Q: What does HSE06 give for a defect pair of a carbon dopant on an oxygen site and a zirconium dopant on a hafnium site in monoclinic HfO2 (#14) (charge +1, spin 1/2, on the O site with 3 Hf at a mean 2.08 Å, about C1 symmetry, nucleus: Hf with 7 O at 2.05 to 2.24 Å, 2.99 Å from the atom with the most spin) (remark: the isotropic part lacks core polarization)?
A: The isotropic ¹⁷⁷Hf hyperfine coupling a is 7.38 MHz and the axial ¹⁷⁷Hf hyperfine coupling b (A∥ = a + 2b) is 0.98 MHz.